DFT results

We ran r2SCAN+U on CrLi3O8V4 (C2/m) and found that its compression modulus is 155 GPa.

We ran linear response in r2SCAN on ScHf6N8 (Fm-3m) and found that its r2SCAN electron-phonon coupling strength is 0.41.

When GaC3NH12 (R3m) is calculated with HSE06 with spin-orbit coupling, the HSE06 spin-splitting energy ΔE at the CBM is 0.000 meV, the HSE06 band gap including spin-orbit coupling is 6.86 eV, the HSE06 VB-edge uniaxial spin fraction is 76 %, the VBM spin splitting (HSE06) is 0.000 meV, the coefficient of the k-linear term in the valence-band-edge spin splitting calculated with HSE06 is 0.0563 eV Å and the CBM k-linear spin-splitting strength (HSE06+SOC) is 0.01 eV Å.

When olivine-type CaGeMgO4 is calculated with AMSET without the carriers' screening of phonons (r2SCAN's bands fitted to HSE06's, with spin-orbit coupling), the μh (AMSET, 300 K) is 4 cm² V⁻¹ s⁻¹, the maximum p-type power factor at 300 K from AMSET is 2.3 μW/(cm K²), the thermoelectric power from AMSET for 10¹⁹ holes/cm³ at 300 K is 468 μV K⁻¹, the peak p-type ZT at 300 K with an assumed lattice thermal conductivity is 0.07, the second-best-axis μp at 300 K computed with AMSET is 4 cm² V⁻¹ s⁻¹ and the polar optical phonon scattering rate of holes in the pure crystal at 300 K is 105.4 per ps.

We ran Boltzmann equation in the hybrid HSE06 on AuNi2O6Te (P1) and found that its wave-like tunneling fraction of κL at 300 K from the Boltzmann transport equation with HSE06 is 3.62 % and its phonon ⟨Γ/ω⟩ at 300 K (HSE06, BTE) is 2.04 %.

We ran r2SCAN on a (170)-oriented Al4Au3Si2Th2 surface (Cmmm) and found that its surface energy γ is 1.41 J m-2.

We ran r2SCAN+rVV10 on Tb5SbTe5 (C2/m) (remark: 4f moments left out) and found that its magnetization M is 0.00 Bohr magnetons per atom.

When Al3CuSc2 (R-3m) is calculated with r2SCAN, the r2SCAN resistivity of a square wire of width 8 nm at 300 K is 26.1 micro-ohm cm.

We ran Boltzmann equation in the hybrid HSE06 on LaCoPO (P4/nmm) and found that its wave-like tunneling fraction of κL at 300 K from the Boltzmann transport equation with HSE06 is 0.70 % and its phonon ⟨Γ/ω⟩ at 300 K (HSE06, BTE) is 0.92 %.

When AgCu2PS4 (Pmn21) is calculated with HSE06, the theoretical direct gap Eg^dir is 2.62 eV.

We ran phonons alone in r2SCAN, at 300 K on Ca2N2Zr (P-3m1) and found that its mean free path of conduction electrons at 300 K with the r2SCAN meta-GGA is 15.2 nm.

We ran r2SCAN on the (010) surface of Mg2ZrIn3 (Cmmm) and found that its surface energy γ is 0.82 J m-2.